First-principles data

Calculations on the (001) surface of Bi₄Au₂O₉ (space group P4̄2₁c, no. 114) with r2SCAN meta-GGA yield a specific surface energy of 0.37 J m⁻². With r2SCAN+rVV10, we obtain for the (011) surface of FeSeS (space group Pbca, no. 61) (ISPIN = 1) a specific surface energy of 1.51 J m⁻². Calculations on the (011) surface of AlGe₂Si₂As (space group Imm2, no. 44) with r2SCAN meta-GGA (remark: may be polar) yield a specific surface energy of 1.27 J m⁻². Calculations on the (100) surface of BaPdS (space group P2₁3, no. 198) with GGA-PBEsol yield a specific surface energy of 0.63 J m⁻².